Compound & Space group & System & Method & Remark & Result & experiment \\
\hline
AsHf2P & R-3m & - & r²SCAN & - & calculated VBM–CBM gap 0.00 eV & - \\
AlPdZr2 & - & slab cut parallel to the (110) plane, around 11 Å in thickness & HISS & - & calculated VBM–CBM gap 0.00 eV & - \\
CoIrTa & P63/mmc & Nb replacing Ta (NbTa), with 8.33% niobium & r²SCAN & - & unit-cell parameter a 4.232 angstrom; lattice constant c 5.333 angstrom; average bond length at the dopant site (11 nearest neighbors) 2.670 angstrom; relative change in mean atomic volume 0.029 % & - \\
Y2RhSn & P21/m & (010) surface, 7.7 Å film & TM & doubtful: it includes the strain energy of another functional's geometry & surface energy σ 1.42 J/m^2 & - \\
Cu4NiRh & P4/mmm & - & r²SCAN & - & average DOS within approximately ±0.4 eV of the Fermi level 0.840 states/eV per atom & - \\
Mo5V2W5 & C2/m & neutral vanadium vacancy defect (Va_V), 36-atom cell, chemical potentials of the pure elements & r²SCAN+SOC & doubtful: it includes the strain energy of another functional's geometry & formation energy E_f 4.12 eV & - \\
silicon & P43212 & - & HSE06 & - & calculated VBM–CBM gap 1.70 eV & Si (diamond structure, Fd-3m): band gap 1.1 eV (0 K) \\
β-Al2TiO5 & Cmcm & C substituting for O (next to 3 Al and 1 Ti), 1 in 30 & PBEsol+SOC & - & total magnetic moment per cell 2 μB; maximum spin magnetic moment on a single atom 0.717 μB; maximum absolute local orbital moment 0.001 μB & - \\
Al3In2PSb4 & Imm2 & neutral Al vacancy defect (VAl) (site 2 of 3), 50-atom simulation cell & HSE06 & doubtful & total magnetic moment per cell 1 μB & - \\
Bi3Hf4Sb5 & Fmm2 & - & PBEsol & - & V/N 24.5 Å^3/atom & - \\
Ge4Ta4Ti3Zr & Amm2 & - & SOGGA11 & - & V/N 18.2 Å^3/atom & - \\
Au3In4Bi3 & P3m1 & Zn substituting for Au (next to 3 Au and 4 In), 1 in 9 & r²SCAN+D3(BJ)-ATM & - & energy of substitution 0.21 eV & - \\
As2K2PbSn & P3m1 & (11-20) facet, 8.4 Å thick film & HSE06 & - & electron affinity 2.50 eV & - \\
indium(III) telluride & Cm & Sb replacing Te (SbTe) (3-fold site), 1 out of 21 & mBEEF & doubtful: it includes the strain energy of another functional's geometry & energy of substitution 1.11 eV & - \\
CoTa2 & I4/mcm & (100) facet, 9.1 Å thick film & MACE-MPA-0 (machine-learned potential) & - & surface energy σ 2.77 J/m^2 & - \\
Al4Ni2PtRu & P4mm & (110) facet, 8.5 Å thick film & SevenNet-l3i5 (machine-learned potential) & - & surface energy σ 1.55 J/m^2 & - \\
La4STe3 & R-3m & (11-20) facet, 6.5 Å thick film & HSE06 & doubtful & work function φ 2.58 eV & - \\
M'-YTaO4 & P2/c & Sn substituting for Ta, 1 in 4 & r²SCAN & - & energy of substitution 7.32 eV & - \\
HgSe2Zn & I-42d & (110) facet, 6.3 Å thick film & HSE06 & - & calculated VBM–CBM gap 2.06 eV & - \\
Ca6SeTe5 & C2/m & - & r²SCAN & doubtful & effective mass of electrons 0.37 m_e & - \\
GaRh2Ta & P4/mmm & (110) facet, 8.1 Å thick film & HISS+SOC & - & work function φ 4.68 eV & - \\
CuMnRbS2 & I-4m2 & - & HSE06 & - & calculated VBM–CBM gap 2.37 eV & - \\
Si4TiV & C2/m & (001) facet, 21.2 Å thick film & GAM & - & average DOS within approximately ±0.2 eV of the Fermi level 0.437 states/eV per atom & - \\
AlY2Zn & P4/mmm & (110) facet, 10.0 Å thick film & WC & doubtful: it includes the strain energy of another functional's geometry & surface energy σ 1.39 J/m^2 & - \\
Ge3Si & Pmm2 & P substituting for Ge (next to 4 Ge), 1 in 24 & r²SCAN & - & energy of substitution 0.55 eV & - \\
CdHg6Te7 & P1 & neutral Cd-on-Hg antisite (CdHg) (site 4 of 6), 28-atom cell, chemical potentials of the pure elements & r²SCAN & doubtful: it includes the strain energy of another functional's geometry & formation energy E_f -0.72 eV & - \\
AlCoPdSc & F-43m & (110) facet, 6.5 Å thick film & mBEEF & doubtful: it includes the strain energy of another functional's geometry & surface energy σ 1.65 J/m^2 & - \\
beta-cobalt(II) sulfate & - & neutral S vacancy defect (VS), 48-atom cell, chemical potentials of the pure elements & PBEsol & not the ground state & formation energy E_f 6.19 eV & - \\
SnTaO3 & C2 & (100) surface, 10.3 Å film & r²SCAN & - & ionisation energy 5.84 eV & - \\
1T-HfS2 & P-3m1 & Zn substituting for Hf, 1 in 9 & rVV10 & - & energy of substitution 5.44 eV & - \\
Al4NbRuTi2 & Pmmm & W replacing Nb (WNb), 1 out of 4 & r²SCAN & - & energy of substitution 0.77 eV & - \\
N3NbTa5 & R3 & Ti replacing Ta (TiTa) (site 3 of 3), 1 out of 20 & PBEsol & - & energy of substitution -1.06 eV & - \\